First-principles data

zinc-blende aluminum phosphide, B$_\text{i}$
functional: r²SCAN
remark: this charge state isn't settled
shortest B–P separation, defect charge -1: 1.82 angstrom